Simulation summary

| Compound | Space group | Theory | Computed band gap with spin-orbit coupling [eV] |
|---|---|---|---|
| Pt4NiV5 | P4/mmm | DFT-r2SCAN | 0.00 |